Computed values

When a N atom occupying an O lattice site (site 5 of 5) in SnTiBa2O6 in Pmm2 (1/24 substitution) is calculated with r2SCAN+D3(BJ) (remark: doubtful: it includes the strain energy of another functional's geometry), the substitution energy is 5.18 eV. When Ga4B2Sb3P3 in P1 is calculated with PET-MAD-S 1.6 (machine-learned potential), the longitudinal speed of sound in a polycrystal is 5.388 km/s, the transverse speed of sound in a polycrystal is 3.238 km/s and the elastic Debye temperature is 390.6 K.